Simulation summary

When a missing oxygen atom with 2 added hydrogen atoms near the interface of o-HfO2(100) on a-SiO2 (0.3 Å into the orthorhombic HfO2 from interface 1) is calculated with hybrid DFT (HSE06) (remark: one site in one model; includes a wider rearrangement of the stack; not checked against measurements), the energy of the passivation reaction with H2 molecules (negative if exothermic), Fermi energy at mid-gap of o-phase HfO2 is -0.40 eV.
We ran hybrid DFT (HSE06) on a near-interface H-decorated B_C defect in the polar-face SiO2/4H-SiC stack (3.8 Å into the 4H-SiC from interface 1, the Si face, (0001), of 4H-SiC against SiO2) (remark: one site in one model; not checked against measurements) and found that its passivation energy (negative if exothermic) relative to molecular H2, for EF at the 4H-SiC mid-gap is 0.48 eV.
We ran hybrid DFT (HSE06) on P_Si + H near the SiO2/Si(001) interface (model 3) (7.7 Å into the Si from interface 1) (remark: one site in one model; the passivant doesn't stay bonded at the defect; not checked against measurements) and found that its defect passivation energy with chemical potentials set by H2 molecules (Fermi energy at Si midgap, negative if exothermic) is 1.16 eV.